[r2SCAN+SOC] Au1 I6 Tl1(1 0 0) surface (C2/m), film 7.2 angstroms in thickness (remark: doubtful: it includes the strain energy of another functional's geometry): surface formation energy = 0.2 J/m^2